First-principles data

Calculations on Ta segregated at the Σ5 (210)[001] symmetric tilt grain boundary in bcc W (one solute atom per 0.90 nm²) with r²SCAN (remark: not checked against measurements) yield a surface segregation energy from a substitutional site in bulk W, solute at its most stable site on either fracture surface (negative if bound) of -0.32 eV. With r²SCAN, we obtain for ruthenium at the coincidence-lattice interface between the (001) faces of W and TiN (one solute atom per 0.80 nm², matched at 8:9 surface cells, rotated by 45°, TiN strained by -0.2% and -0.2%) (remark: not checked against measurements; an idealized interface, with no sites tried inside the TiN) a fracture-surface segregation energy of a solute from a substitutional site in bulk W to the TiN fracture surface, negative if bound of 2.11 eV.